With RPBE//r2SCAN+rVV10, we obtain for the ligand transfer O* + SF4 → O-SF3* + F*, which hands F to a top Sc atom (originally bonded to 5 O) on clean bixbyite Sc2O3(111) (1.67 nm² cell) (remark: not checked against measurements; a barrierless path may exist; the ligand ends on another atom) an E_a from the adsorbed state of 0.03 eV, a relative energy of the transition state, with the separated reactants as zero of 0.05 eV and a barrier height for the reverse reaction of 1.01 eV.
With HISS, we obtain for a complex of a Si vacancy and 4 added H near the a-SiO2/a-InGaZnO4 interface (1.8 Å into the amorphous SiO2 from interface 1) (remark: one site in one model; includes a wider rearrangement of the stack; an unsure charge correction; not checked against measurements) an energy released on binding 4 free H atoms, for E_F = E_CBM of amorphous InGaZnO4 of 14.28 eV.
With rev-vdW-DF2//r2SCAN+rVV10, we obtain for ClF3 adsorbed at the bare (110) facet of In0.5Ga0.5As (coverage 0.69 per nm², reacted: split into Cl (on As and In), F (on Ga), F (on In) and F (on Ga and In), 3 Cl-F bonds opened) (remark: the same calculation in r2SCAN+rVV10 missed its lab check; the alloy is an ordered stand-in; other products may be lower) an adsorption energy of the reacted state relative to the gas-phase molecule (negative if exothermic) of -8.18 eV.
With HSE, we obtain for Co replacing Hf in hafnium silicate (HfSiO4) (space group I4_1/amd, no. 141) (charge -3, spin 1, about C2v symmetry, nucleus: O with 1 Si at 1.60 Å, 1 Hf at 2.10 Å and 1 Co at 2.15 Å, 2.15 Å from the atom with the most spin, mean of 2 alike) a p-projected spin magnetization within the atom's PAW sphere of 0.005 electrons.
With r²SCAN, we obtain for a free-standing 0.47 nm diameter [100] nanowire of Ni2Si (space group Pnma) (8 atoms per repeat, as Ni5Si3) (remark: this method missed its lab check on elements' work functions; magnetic here, unlike the bulk, perhaps spuriously) a work function Φ of 4.61 eV.
Calculations on gaseous SiH2(PH3) (name: dihydrido(phosphine)silicon) with PBE0-D3(BJ)//ωB97X-D3(BJ) (remark: not checked against measurements) yield an adiabatic electron affinity (anion is a weakly bound complex of fragments) of 0.23 eV and a VDE (fragmented anion, loosely held together) of 1.36 eV.
With optB86b-vdW on r2SCAN geometries, we obtain for In replacing O in iridium oxide (IrO2) (space group P4_2/mnm, no. 136) (remark: not checked against measurements) an E_sol(In) vs. bulk In and O2 of 6.19 eV.
Calculations on a reaction intermediate of TiH3Cl + BH3 → TiH4 + BH2Cl (ligand exchange, gas phase) (singlet, with both the old and the new bonds) with ωB97X-D3(BJ) yield a Ti-Cl bond length (bond that breaks during the reaction) of 2.44 angstrom, a Mayer bond order for the titanium–chlorine bond that undergoes cleavage in the reaction of 0.49, a B-H bond length (bond that breaks during the reaction) of 1.25 angstrom, a Mayer bond order for the boron–hydrogen bond that undergoes cleavage in the reaction of 0.74, a d(Ti–H) for the bond formed by the reaction of 1.99 angstrom and a Mayer bond order of the new Ti–H bond made by the reaction of 0.25.
With GGA-PBEsol, we obtain for In at the Σ13 (510)[001] symmetric tilt grain boundary in fcc Cu (one solute atom per 0.98 nm²) (remark: only its sign in r2SCAN was checked against measurements) an effect of solute on work of separation, per solute atom, Rice-Wang (positive = cohesion-enhancing, negative = embrittling), ground-state solute site on either fracture surface of -0.10 eV.
With r2SCAN on HSE06 geometries, we obtain for Y on La's site next to interstitial O in hexagonal La2O3 (space group P-3m1) (charge -1, spin 1/2, about Cs symmetry, nucleus: La with 7 O at 2.38 to 2.84 Å, 3.55 Å from the atom with the most spin, mean of 2 alike) (remark: this charge is never the stable one; the isotropic part lacks core polarization) an isotropic part of the ¹³⁹La hyperfine tensor of -12.6 MHz and an axial component T of the ¹³⁹La A-tensor (A∥ = a_iso + 2T) of 1.30 MHz.
Calculations on an O vacancy with added NH near the interface of amorphous ZrO2 on amorphous Al2O3 (0.1 Å into the amorphous Al2O3 from interface 1) with HISS (remark: one site in one model; the same calculation in HSE06 missed its lab check) yield a +2/0 CTL referenced to the VBM of amorphous ZrO2 of 2.12 eV.
Calculations on Si on Hf's site next to interstitial Li in monoclinic HfO2 (space group P21/c) (charge 0, spin 1/2, about C1 symmetry, nucleus: O with 1 Si at 1.67 Å and 2 Hf at 2.14 to 2.15 Å, 1.67 Å from the atom with the most spin) with DD-PBE0 on HSE06 geometries (remark: this charge is never the stable one) yield an isotropic ¹⁷O HFCC of -27.9 MHz, a ¹⁷O dipolar hyperfine coupling T (A∥ = a_iso + 2T) of -8.78 MHz, an electric quadrupole interaction constant eQV_zz/h of O-17 of 2.72 MHz and a spin density integrated over the atom's Voronoi cell of 0.049 electrons.
Calculations on a Zn atom (bonded to 4 O at 1.89 to 2.14 Å) in amorphous In-Ga-Zn oxide (In:Ga:Zn = 1:1:4) (defect-free, quenched sample 5) with LAK on r2SCAN geometries (remark: such values missed their lab check; a learned potential made the glass) yield a ⁶⁷Zn C_Q of -29.4 MHz.
With PBEsol on HSE06 geometries, we obtain for C on Al's site next to Ge on Al's site in alpha-Al2O3 (space group R-3c) (charge +1, spin 1/2, about C3 symmetry) a total spin population on the Al atoms of 0.06 electrons, a total spin population on the C atoms of 0.63 electrons, a total spin population on the Ge atoms of 0.00 electrons and a total spin population on the O atoms of 0.31 electrons.
With HSE, we obtain for B replacing Si adjacent to a N antisite on the O site in disilicon dinitride oxide (Si2N2O) (space group Cmc2_1, no. 36) (charge 0, spin 1, about C1 symmetry, nucleus: N with 1 B at 1.56 Å and 2 Si at 1.73 Å, 2.45 Å from the atom with the most spin) a p-projected spin magnetization within the atom's PAW sphere of 0.083 electrons.
Calculations on the reaction N-H* + LaCp3 → N-La(C5H5)2* + CpH (first ligand exchange) on β-Si3N4(0001) terminated with 6.0 NH2 and 6.0 NH groups per nm² (1.50 nm² cell) with transition-state theory on HSE06-D3(BJ)//r2SCAN+rVV10 with a ωB97M-V cluster correction (remark: r2SCAN+rVV10 missed its lab check on barriers; the products lie above the transition state) yield a log10 of the first-order rate constant in s⁻¹ for barrier crossing from the adsorbed state at 100 °C of -8.1, a log10 of the first-order rate constant in s⁻¹ for barrier crossing from the adsorbed state at 200 °C of -3.4, a log10 of the first-order rate constant in s⁻¹ for barrier crossing from the adsorbed state at 300 °C of -0.4 and a log10 of the first-order rate constant in s⁻¹ for barrier crossing from the adsorbed state at 400 °C of 1.7.